Simulation summary

## interstitial H near the interface of nitrided SiO2 on the polar faces of 4H-SiC, 1.0 Å into the amorphous SiO2 from interface 2, the C face, (000-1), of 4H-SiC against nitrided SiO2, bonded to 1 O at charge +1, bonded to 1 O at charge -1, Fermi level at the VBM of 4H-SiC, against H2 molecules
r2SCAN meta-GGA results
remark: one site in one model; the H stays a proton, with its electrons on the stack's own atoms; not checked against measurements
ΔE_f, charge state 0: -0.26 eV
ΔE_f, charge state -1: 0.76 eV

## Al(C2H5)3Cl adsorbed on Al/Ni-terminated NiAl(110)
RPBE//rev-vdW-DF2 results
remark: the same calculation in rev-vdW-DF2 missed its lab check
energy of formation from Al(s), CH₄(g), HCl(g) and H₂(g): 4.42 eV

## Si(CH3)3 adsorbed on Co(0001)
r²SCAN+rVV10//rev-vdW-DF2 results
remark: the same calculation in rev-vdW-DF2 missed its lab check
formation energy relative to CH₄(g), SiH₄(g) and H₂(g): -0.27 eV

## COOH_ad on the ruthenium (0001) facet already bearing Cp ligands at a surface density of 1.3 nm⁻², 1.59 nm² cell
RPBE//rev-vdW-DF2 results
remark: the same calculation in rev-vdW-DF2 missed its lab check on clean surfaces
formation energy relative to H₂O(g), CH₄(g) and H₂(g): 1.97 eV

## MoCpCl2 adsorbed on Mo(110)
rev-vdW-DF2 results
remark: this method missed its lab check; some starts fell apart, so it may be short-lived
energy of formation from Mo(s), CH₄(g), HCl(g) and H₂(g): 1.10 eV

## F interstitial defect in amorphous InGaZnO₄, cooling rate = 3 K/ps, at a site where it rests at charge -1 as a fluoride ion, with F bonded to Zn at 1.96 Å, Zn at 2.02 Å, Ga at 2.28 Å, Fermi level at the conduction band minimum, against ½F2
HSE06 (relaxed in HSE06) results
remark: a learned potential made the glass; not checked against measurements; one site in one model; includes a lasting rearrangement of the glass
ΔE_f (charge -1): -2.64 eV

## CF₂C(O)CC(CF₃)O* on Cu(111)
RPBE//rev-vdW-DF2 results
remark: the same calculation in rev-vdW-DF2 missed its lab check
formation energy relative to H₂O(g), CH₄(g), HF(g) and H₂(g): 13.61 eV

## CCHCH₂CCCHCHC* on Ir(111)
r²SCAN+rVV10//rev-vdW-DF2 results
remark: the same calculation in rev-vdW-DF2 missed its lab check
E_form using CH₄ gas and H₂ gas as references: 8.00 eV

## one added water molecule (whole or as two hydroxyls) in amorphous In-Zn oxide (In:Zn = 1:1), at a site beside a void where it rests at charge 0 as two hydroxyls, with O bonded to Zn at 1.98 Å, Zn at 2.08 Å, In at 2.32 Å, and O bonded to Zn at 2.03 Å, Zn at 2.03 Å, In at 2.24 Å, Fermi level at the conduction band minimum, against water vapour
HSE06 hybrid DFT results
remark: a learned potential made the glass; not checked against measurements, and a related check on crystals missed; without dispersion; one site in one model; includes a lasting rearrangement of the glass
ΔE_f (charge 0): -1.49 eV

## CCCC on the Al/Co-terminated (110) surface of CoAl
optB88-vdW//rev-vdW-DF2 results
remark: the same calculation in rev-vdW-DF2 missed its lab check
E_form using CH₄ gas and H₂ gas as references: 6.58 eV

## SiH₂Br on the Si/Ti-terminated C54 TiSi₂(131) surface (a < b < c setting)
optB88-vdW//rev-vdW-DF2 results
remark: the same calculation in rev-vdW-DF2 missed its lab check
formation energy relative to SiH₄(g), HBr(g) and H₂(g): -2.47 eV

## Ta(HN(CH3)2)(NH2) adsorbed on N-terminated ε-TaN(10-11)
optB88-vdW//rev-vdW-DF2 results
remark: the same calculation in rev-vdW-DF2 missed its lab check
energy of formation from Ta(s), CH₄(g), NH₃(g) and H₂(g): -0.51 eV